compound, system, method, remark, quadrupole coupling constant C_Q of ¹¹⁵In [MHz], quadrupole asymmetry parameter η
a-InGaZnO4 obtained at a quenching rate of 270 K ps⁻¹, "In atom (with a share of the trapped electrons; neighbours O at 2.09, 2.16, 2.18 and 2.19 Å; nearest metal Ga at 2.88 Å; 1.9 Å from the defect) at an O vacancy (charge 0; the missing O was bonded to 2 In, 1 Ga and 1 Zn; nearest metals Ga at 1.6 Å, In at 1.9 Å, Zn at 2.0 Å, In at 2.3 Å and In at 3.6 Å)", r²SCAN, "such values missed their lab check, which had only other elements; a learned potential made the glass", 138, 0.78